Within ωB97M-V/SMD//B3LYP-D4, the first intermediate in the aqueous cleavage of the Ge-Ge bond of Ge(OH)3-GeH3 (a cluster model of germanium) by OH⁻ with N(CH3)4⁺ (3 further explicit waters, etchant at 1 mol/L, its parts already together, associative path; at this point: adduct) is found to have a Ge-Ge Wiberg bond order (bond to the leaving group) of 0.88, an IAO net charge q(Ge) of the central atom of 1.34 e and an IAO charge on the leaving Ge of 0.19 e.
Within ωB97M-V/SMD//B3LYP-D4, the second transition state in the aqueous cleavage of the Ge-Ge bond of GeH(OH)2-GeH3 (a cluster model of germanium) by HF2⁻ with NH4⁺ (3 further explicit waters, etchant at 1 mol/L, its parts already together, associative path; at this point: Ge-Ge breaks) is found to have a Ge-Ge Wiberg bond order (bond to the leaving group) of 0.14, an IAO net charge q(Ge) of the central atom of 1.50 e and an IAO charge on the leaving Ge of -0.36 e.